We ran rev-vdW-DF2 on the reaction TiI* → Ti* + I* on Al-terminated γ-TiAl(110) precovered with 17.5 Al per nm² (slab cell with a surface area of 1.37 nm²) and found that its dTS(Ti-I), breaking bond is 4.14 Å, its rigid-slab imaginary frequency at the first-order saddle point, given as a positive number is 26 1/cm, its net adsorbate charge at the transition state from Bader analysis is -0.07 e and its ZPE correction to the forward barrier is -0.01 eV.